{"formula": "BiMnSe₂Br", "sg": "R3m", "xc": "r2SCAN+rVV10", "net magnetic moment [μB/atom]": 0.0}
{"formula": "La4N2Se3", "sg": "C2/c", "xc": "r²SCAN", "volume [Å³/atom]": 26}
{"formula": "Co3SCl4", "sg": "I212121", "xc": "r2SCAN+U", "volume [Å³/atom]": 29}
{"formula": "rubidium scandium telluride (RbScTe₂)", "sg": "P3̄m1", "xc": "r2SCAN+rVV10", "formation energy [eV/atom]": -1.5}